When C15H18N2O4 (P-1) is calculated with r2SCAN+rVV10, the average Bader charge of C is 0.35 e, the average Bader charge of H is 0.06 e, the average Bader charge of O is -1.07 e and the average Bader charge of N is -0.97 e.
We ran r2SCAN on Sr₂La₆Cu₃IrO₁₆ (#12) and found that its slope of E_g versus pressure is -4.1 meV/GPa, its calculated hydrostatic deformation potential of the gap (dE_g/dlnV) is 0.57 eV, its calculated slope of the minimum direct gap vs. ln(V/V_0) is 0.34 eV, its normalized volume derivative of the magnetic moment, (V/M)(dM/dV) is 0.38 and its B is 136 GPa.